Calculated properties

With HSE12s, we obtain for the (0 1 0) facet of AgLaCaTe$_{3}$ [P2$_{1}$/m] (8.7-Å-thick slab) a calculated minimum direct band gap of 1.711 eV.

With DFT (PBEsol), we obtain for B substituting for Si in NaInSi2O6 [C2/c] (1 in 8) a total spin moment m$_{s}$ of the cell of 1 μB and a largest local spin magnetic moment μ$_{spin}$ of 0.424 μB.

With r2SCAN meta-GGA, we obtain for the (100) surface of CSi7 [C2/m] (7.5 Å film) a work function φ of 5.0 eV.

Calculations on SnAl$_{2}$Br$_{6}$ [R3] with SOGGA11 yield a hole effective mass (harmonic mean over directions) of 1.458 mₑ.

With r2SCAN+rVV10, we obtain for a neutral tellurium vacancy (4-fold site) in CoNbTe$_{2}$ [P3m1] (cell size N$_{atoms}$ = 36) a mean outward displacement of first-shell atoms from the defect site of -0.028 angstrom and a maximum host-atom displacement Δr$_{max}$ of 0.078 angstrom.

Calculations on a neutral Ga vacancy (next to 1 Ga, 2 S and 1 Se) in In2Ga2SSe3 [Pm] (32-atom cell) with r2SCAN+D3(BJ) yield a mean outward displacement of first-shell atoms from the defect site of 0.139 angstrom and a maximum host-atom displacement Δr$_{max}$ of 0.914 angstrom.

Calculations on RuTi$_{2}$Si$_{2}$ [P4/mbm] with HSE06 hybrid DFT (remark: doubtful: it includes the strain energy of another functional's geometry) yield an enthalpy of formation of -0.9 eV/atom.

With r2SCAN meta-GGA, we obtain for the (1 1 0) facet of Mo$_{2}$WTa [P4/mmm] (6.7-Å-thick slab) a surface energy γ of 3.3 J/m².